monolayer WSe2 on Ni(100)
functional: r²SCAN+rVV10
unrelaxed separation energy per unit area: 1.23 J/m^2
equilibrium interlayer distance d_eq: 2.23 Å
contact work function: 5.08 eV
sheet-induced vacuum level shift: -0.787 eV

PtTe2/MoTe2 monolayer junction
functional: r²SCAN+rVV10
unrelaxed separation energy per unit area: 0.279 J/m^2
equilibrium interlayer distance d_eq: 3.71 Å
contact work function: 4.39 eV
sheet-induced vacuum level shift: -0.102 eV

PtTe/GeS monolayer junction
functional: r²SCAN+rVV10
unrelaxed separation energy per unit area: 0.353 J/m^2
equilibrium interlayer distance d_eq: 3.22 Å
contact work function: 4.76 eV
sheet-induced vacuum level shift: -0.0111 eV

CoSi2(110)/arsenene monolayer junction
functional: r²SCAN+rVV10
remark: the sheet didn't stay whole
unrelaxed separation energy per unit area: 1.58 J/m^2
equilibrium interlayer distance d_eq: 2.31 Å
contact work function: 5.07 eV
sheet-induced vacuum level shift: -0.770 eV

Ru(10-11)/MoS2 monolayer junction
functional: r²SCAN+rVV10
unrelaxed separation energy per unit area: 1.87 J/m^2
equilibrium interlayer distance d_eq: 1.99 Å
contact work function: 5.06 eV
sheet-induced vacuum level shift: -0.0403 eV

W(110)/TiS3 monolayer junction
functional: r²SCAN+rVV10
remark: the sheet didn't stay whole
unrelaxed separation energy per unit area: 5.80 J/m^2
equilibrium interlayer distance d_eq: 1.87 Å
contact work function: 4.98 eV
sheet-induced vacuum level shift: -0.148 eV

Pt(111)/arsenene monolayer junction
functional: r²SCAN+rVV10
unrelaxed separation energy per unit area: 1.87 J/m^2
equilibrium interlayer distance d_eq: 2.24 Å
contact work function: 5.90 eV
sheet-induced vacuum level shift: -1.21 eV

Au(111)/Sb2Te3 monolayer junction
functional: r²SCAN+rVV10
unrelaxed separation energy per unit area: 0.763 J/m^2
equilibrium interlayer distance d_eq: 2.71 Å
contact work function: 5.35 eV
sheet-induced vacuum level shift: -0.925 eV

Ti(0001)/MoSe2 monolayer junction
functional: r²SCAN+rVV10
unrelaxed separation energy per unit area: 1.86 J/m^2
equilibrium interlayer distance d_eq: 2.30 Å
contact work function: 4.65 eV
sheet-induced vacuum level shift: -0.151 eV

Nb2CS2/phosphorene monolayer junction
functional: r²SCAN+rVV10
unrelaxed separation energy per unit area: 0.339 J/m^2
equilibrium interlayer distance d_eq: 3.30 Å
contact work function: 5.78 eV
sheet-induced vacuum level shift: -0.537 eV

Td-WTe2/GeS monolayer junction
functional: r²SCAN+rVV10
unrelaxed separation energy per unit area: 0.306 J/m^2
equilibrium interlayer distance d_eq: 3.21 Å
contact work function: 4.69 eV
sheet-induced vacuum level shift: 0.0779 eV

TiSe2/SnS2 monolayer junction
functional: r²SCAN+rVV10
unrelaxed separation energy per unit area: 0.245 J/m^2
equilibrium interlayer distance d_eq: 3.31 Å
contact work function: 5.52 eV
sheet-induced vacuum level shift: -0.0611 eV

monolayer PbI2 on NiTe2
functional: r²SCAN+rVV10
unrelaxed separation energy per unit area: 0.204 J/m^2
equilibrium interlayer distance d_eq: 3.66 Å
contact work function: 4.65 eV
sheet-induced vacuum level shift: -0.133 eV

Ru(10-10)/WSi2N4 monolayer junction
functional: r²SCAN+rVV10
unrelaxed separation energy per unit area: 0.562 J/m^2
equilibrium interlayer distance d_eq: 2.77 Å
contact work function: 4.88 eV
sheet-induced vacuum level shift: -1.29 eV

Pt(110)/WSSe monolayer (S side down) junction
functional: r²SCAN+rVV10
unrelaxed separation energy per unit area: 1.49 J/m^2
equilibrium interlayer distance d_eq: 2.18 Å
contact work function: 5.41 eV
sheet-induced vacuum level shift: -1.25 eV

Ir(100)/WSSe monolayer (S side down) junction
functional: r²SCAN+rVV10
unrelaxed separation energy per unit area: 1.70 J/m^2
equilibrium interlayer distance d_eq: 2.24 Å
contact work function: 5.75 eV
sheet-induced vacuum level shift: -1.66 eV

Al(100)/ZrS3 monolayer junction
functional: r²SCAN+rVV10
unrelaxed separation energy per unit area: 0.334 J/m^2
equilibrium interlayer distance d_eq: 3.37 Å
contact work function: 4.35 eV
sheet-induced vacuum level shift: 0.421 eV

V(100)/ZrSe2 monolayer junction
functional: r²SCAN+rVV10
remark: the sheet didn't stay whole
unrelaxed separation energy per unit area: 2.38 J/m^2
equilibrium interlayer distance d_eq: 1.88 Å
contact work function: 3.90 eV
sheet-induced vacuum level shift: 1.17 eV

Pt(110)/MoSe2 monolayer junction
functional: r²SCAN+rVV10
unrelaxed separation energy per unit area: 1.67 J/m^2
equilibrium interlayer distance d_eq: 2.30 Å
contact work function: 5.36 eV
sheet-induced vacuum level shift: -0.667 eV

TaSe2/InSe monolayer junction
functional: r²SCAN+rVV10
unrelaxed separation energy per unit area: 0.245 J/m^2
equilibrium interlayer distance d_eq: 3.41 Å
contact work function: 5.62 eV
sheet-induced vacuum level shift: -0.153 eV

Ru(0001)/WSSe monolayer (S side down) junction
functional: r²SCAN+rVV10
unrelaxed separation energy per unit area: 1.39 J/m^2
equilibrium interlayer distance d_eq: 2.30 Å
contact work function: 5.16 eV
sheet-induced vacuum level shift: -1.16 eV

Bi(0001)/antimonene monolayer junction
functional: r²SCAN+rVV10
unrelaxed separation energy per unit area: 0.326 J/m^2
equilibrium interlayer distance d_eq: 3.09 Å
contact work function: 4.06 eV
sheet-induced vacuum level shift: -0.0724 eV

monolayer PtSe2 on Pd(111)
functional: r²SCAN+rVV10
unrelaxed separation energy per unit area: 1.74 J/m^2
equilibrium interlayer distance d_eq: 2.19 Å
contact work function: 5.30 eV
sheet-induced vacuum level shift: -0.174 eV

TiN(110)/MoSSe monolayer (S side down) junction
functional: r²SCAN+rVV10
unrelaxed separation energy per unit area: 1.38 J/m^2
equilibrium interlayer distance d_eq: 2.47 Å
contact work function: 3.06 eV
sheet-induced vacuum level shift: 0.929 eV